DFT results

Within EAM (force field), intermetallic Pd5Pt (P4/mmm, #123) (in the unit cell of Pd5Ni) is found to have a lowest optical phonon at the zone centre (negative if imaginary) of 70.48 cm⁻¹.